DFT results

crystal	symmetry	system	functional	remark	result
alpha-alumina	-	Na_Al, charge -1, spin 1/2, about C1 symmetry, nucleus: Al with 6 O at 1.81 to 2.04 Å, 1.88 Å from the atom with the most spin	DFT-HSE06	-	quadrupole coupling eQVzz/h of ²⁷Al -4.81 MHz; field-gradient asymmetry η 0.83; net spin on the atom (in its Voronoi cell) -0.007 electrons; net s spin on the atom (in its PAW sphere) -0.003 electrons; net p spin on the atom (in its PAW sphere) -0.004 electrons; net d spin on the atom (in its PAW sphere) -0.001 electrons
wurtzite aluminum nitride	P6₃mc	(Ge_Al–Zn_Al) defect complex, charge -1, spin 1/2, about C1 symmetry, nucleus: Al with 4 N at 1.89 to 1.90 Å, 5.21 Å from the atom with the most spin	DFT-HSE06	this charge is never the stable one	quadrupole coupling eQVzz/h of ²⁷Al 1.94 MHz; field-gradient asymmetry η 0.18; net spin on the atom (in its Voronoi cell) 0.004 electrons; net s spin on the atom (in its PAW sphere) 0.001 electrons; net p spin on the atom (in its PAW sphere) 0.001 electrons